{"compound": "bare Ir(111)", "system": "band of the rock of CH3 bonded to C (mixed with the twist of CH2 bonded to C and Ir; the 3rd highest in wavenumber of 3 such; one mode per cell) at the reacting site after the step ZnEt* → Zn* + Et* (earlier: ZnEt2 dissociates at its bond to Et), 1.0 nm² cell", "method": "PBEsol", "remark": "such values missed their lab check in r2SCAN+rVV10; the product may have lower forms", "harmonic frequency [cm-1]": 864}
{"compound": "hydroxyl-covered monoclinic HfO2(-111) with OH densities of 2.3 nm⁻² (terminal) and 2.3 nm⁻² (bridging)", "system": "C atom (in C7H9Ru; bonded to H, 2 C and Ru; one of 4 alike) of the adsorbed product of the step O-H* + Ru(EtCp)2 → O-Ru(EtCp)* + EtCpH, 0.76 nm⁻² coverage", "method": "r2SCAN ΔSCF on r2SCAN+rVV10 geometries", "remark": "not checked against measurements; the product may have lower forms", "core-level C 1s binding-energy shift (relative to C bonded to H, 2 C and Ru in gaseous Ru(EtCp)2, the lower in binding energy of 2 such) [eV]": 0.00, "initial-state part of the C 1s shift (relative to C bonded to H, 2 C and Ru in gaseous Ru(EtCp)2, the lower in binding energy of 2 such) [eV]": 0.93, "final-state (screening) part of the C 1s shift (relative to C bonded to H, 2 C and Ru in gaseous Ru(EtCp)2, the lower in binding energy of 2 such) [eV]": -0.93}
{"compound": "Zn2SnO4", "space_group": "P4122", "system": "Be on Zn's site, on the 4a site with 6 O neighbours at a mean 2.13 Å", "method": "r2SCAN with HSE06 band edges + a polaron self-interaction correction", "remark": "such peaks were too low in GaN", "luminescence peak if a centre of charge +1 captures an electron radiatively [eV]": 1.77}
{"compound": "dissociation of adsorbed O2 into 2 adsorbed O atoms on Rh(100)", "method": "RPBE//rev-vdW-DF2", "remark": "it probably has a faster way to split; the saddle is mainly another motion than the bond's breaking", "transition-state energy relative to the adsorbed reactant [eV]": 0.08, "transition-state energy referenced to the vapour-phase reactant [eV]": -1.20}